HSE06 gives AuMgBi [P3m1] a V/N of 24 Å³/atom.
PET-OMat-S (machine-learned potential) gives NiIrW$_{2}$ [Pmm2] (-1.5% uniaxial strain along [100]) (remark: without LO-TO splitting) a highest phonon wavenumber at q = 0 (without LO–TO splitting) of 222 cm⁻¹.
SG4 predicts that InRh$_{2}$Zn [Fm-3m] has a min. optical phonon freq. at Γ (imag. as negative) of 172.3 cm⁻¹.
PBEsol predicts that K5AuAs2 [R-3m] has a B$_{0}$ of 20 GPa.
r2SCAN predicts that CdCu$_{2}$Sr$_{2}$O$_{2}$Se$_{2}$ [I4/mmm] has a directional harmonic mean hole mass ⟨1/m$_{h}$*⟩⁻¹ of 0.606 mₑ.
rVV10 predicts that Sn$_{3}$Ge$_{2}$Se$_{10}$ [P-3m1] has an electronic density of states near the Fermi level (within about 0.4 eV) of 0.350 states/eV per atom.
r2SCAN predicts that AgZn$_{2}$BaSi [I4mm] (on the lattice of BaMg2AgSi) has a c-axis resistivity–mean free path product of 20.49 10⁻¹⁶ Ω m².
r2SCAN gives CuAgZr [P-6m2] a formation enthalpy of -0.1 eV atom⁻¹.
PBEsol gives GaPdFeMn [F-43m] a min. optical phonon freq. at Γ (imag. as negative) of 190.2 cm⁻¹.
PBEsol gives ScInCs$_{2}$S$_{4}$ [P-3m1] a B$_{0}$ of 49 GPa.
r2SCAN predicts that Ga$_{3}$In$_{2}$P$_{3}$S$_{3}$ [Pmm2] has a formation enthalpy of -0.6 eV atom⁻¹.
HSE06 gives indium phosphate [I4$_{1}$/amd] a calculated minimum direct energy gap of 5.114 eV.
SevenNet-0 (machine-learned potential) predicts that Mg$_{2}$Hg$_{3}$Se$_{5}$ [R3m] has a single-crystal elastic constant C44 of 10.51 GPa, a ν (Hill average) of 0.369, a longitudinal acoustic velocity (polycrystalline average) of 3.204 km s⁻¹, a polycrystalline shear wave velocity of 1.457 km s⁻¹ and a θ$_{D}$ from elastic constants of 158.7 K.
HSE06+D3 predicts that BiTeF [P3m1] (+0.8% uniaxial strain along [11-20]) has a min. optical phonon freq. at Γ (imag. as negative) of 73.45 cm⁻¹.
PBEsol predicts that Sc$_{2}$AsO [R-3m] has an electronic density of states near the Fermi level (within about 0.2 eV) of 0.439 states/eV per atom, a Fermi velocity averaged over the Fermi surface of 4.288 10⁵ m/s, an isotropic shear modulus μ (Hill approximation) of 67.31 GPa, a Young's modulus (Voigt–Reuss–Hill average) of 170.8 GPa, a single-crystal elastic constant C11 of 185.9 GPa and a single-crystal elastic constant C12 of 83.61 GPa.
r2SCAN predicts that Co$_{8}$Cr [I4/mmm] (remark: doubtful: the cell isn't fully relaxed) has an electronic density of states near the Fermi level (within about 0.2 eV) of 0.839 states/eV per atom, an electron spin polarization in an energy window around E$_{F}$ of -9.44 % and a largest atomic spin magnetic moment of 2.372 μ_B.